Q: What does GGA-PBEsol give for Rh(111)-supported Ir6 cluster (lowest total energy among the structures sampled, no cluster-surface reaction) (remark: the same calculation in r2SCAN+rVV10 missed its lab check; a larger cell may hold a lower, longer shape)?
A: The binding energy per atom against isolated adatoms (positive if bound) is 1.32 eV, the energy to detach one atom as an isolated adatom is 2.10 eV, the energy per atom relative to the bulk metal is 1.20 eV, the binding energy per atom against free atoms (positive if bound) is 7.18 eV, the energy to split into adsorbed clusters of 4 and 2 atoms is 2.80 eV and the energy to split into adsorbed clusters of 3 and 3 atoms is 2.80 eV.

Task: estimate the scalar-relativistic LDA result for the isolated neutral Se–Au diatomic system (lowest electronic state found, relative to the separated-atom limit) (remark: not checked against measurements).
Answer: interaction energy (1.4 Å apart) 29.84 eV, interaction energy (1.5 Å apart) 17.08 eV, interaction energy (1.6 Å apart) 8.917 eV, interaction energy (1.8 Å apart) 0.464 eV, interaction energy (2 Å apart) -2.648 eV and interaction energy (2.2 Å apart) -3.471 eV

Task: estimate the r2SCAN on r2SCAN+rVV10 geometries result for a free-standing (100) film of 6 cation layers cut from antipolar orthorhombic (Pbca) ZrO2 (indexed on a 10.1 × 5.3 × 5.1 Å cell, with 1 HF taken up on each face per 27 Å² cell) (remark: not checked against measurements).
Answer: surface energy (mean of both faces, relative to the crystal and free HF at 0 K) 0.50 J/m², energy relative to the bulk monoclinic (P21/c) phase and free HF at 0 K 178.1 meV per cation, energy of the crystal that it was cut from relative to the bulk monoclinic (P21/c) phase 39.8 meV per cation and energy change from the bare film (per HF taken up, negative if favorable) -2.307 eV

Q: What does ωB97M-V//ωB97X-D3(BJ) give for the gas-phase dissociative ionization e⁻ + GaCl(NMe2) → GaCl⁺ + NMe2 + 2 e⁻ (remark: not checked against measurements)?
A: The thermochemical threshold energy at 0 K is 10.66 eV.

Task: estimate the ωB97M-V/SMD//B3LYP-D4 result for the aqueous cleavage of the Ga-O bond of Ga(OH)2(H2O)-OZn(OH)(H2O)2 (a cluster model of an oxide of In, Ga, Zn or Sn, such as IGZO or ITO) by H2O2 (keeping its O-O bond) (3 further explicit waters, etchant at 1 mol/L, a path on which the metal first binds the new group) (remark: this method missed its lab check; includes the metal's uptake of water; the metal may hold too few waters; forms with a further bridge, which can be much lower, were left out).
Answer: electronic energy of the reactant complex relative to the separated reactants -75.1 kJ/mol, electronic energy of the first transition state relative to the separated reactants (Ga-O forms and H transfer) -31.5 kJ/mol, electronic energy of the intermediate relative to the separated reactants (with the bond whole and a new group other than water on the metal) -64.6 kJ/mol, electronic energy of the second transition state relative to the separated reactants (Ga-O breaks) -14.1 kJ/mol and electronic energy of the product complex relative to the separated reactants -49.9 kJ/mol

Q: What does harmonic transition-state theory on rev-vdW-DF2 give for CCCCO(a) → CCC(a) + CO(a) on the ruthenium (10-11) surface (remark: this method missed its lab check on barriers)?
A: The log10 of the forward rate constant in s⁻¹ (200 °C) is 9.2, the log10 of the forward rate constant in s⁻¹ (300 °C) is 10.0, the log10 of the forward rate constant in s⁻¹ (400 °C) is 10.5 and the log10 of the backward rate constant in s⁻¹ (300 °C, per site at unit coverages) is 1.9.

Task: estimate the ωB97M-V//ωB97X-D3(BJ) result for the gas-phase dissociation TaO2I⁺ → TaO2⁺ + I (remark: not checked against measurements).
Answer: dissociation energy at 0 K 1.96 eV

Q: What does LAK on r2SCAN geometries give for a Zn atom (bonded to 4 O; 2.86 Å from the defect) at an O vacancy holding one H (charge -1; as H on metal; the missing O was bonded to 2 Ga and 1 Zn; nearest metals Ga at 1.8 Å, Zn at 2.0 Å, Ga at 2.4 Å, Zn at 2.5 Å and Zn at 3.1 Å) in a-InGaZnO (In:Ga:Zn = 1:3:6) (remark: such values missed their lab check; a learned potential made the glass; it may ionize in a larger cell; metals trap two of the electrons, and in HSE06 such forms are almost never as stable as charge +1)?
A: The quadrupole coupling C_Q of ⁶⁷Zn is -19.9 MHz.